Simulation summary

| Formula | Symmetry | Functional | Result |
|---|---|---|---|
| Hf₃TiCN₃ | Pmmm, No. 47 | r²SCAN | electronic density of states near the Fermi level (within about 0.2 eV) 0.352 states/eV per atom; GH 191.0 GPa; Young's modulus (Voigt–Reuss–Hill average) 465.4 GPa; isotropic Poisson ratio (VRH) 0.219; vL (polycrystal) 6.735 km/s; transverse sound velocity vt of the polycrystalline aggregate 4.042 km/s |
| CaHP | Pnma, No. 62 | PBEsol | V/N 17 Å3/atom |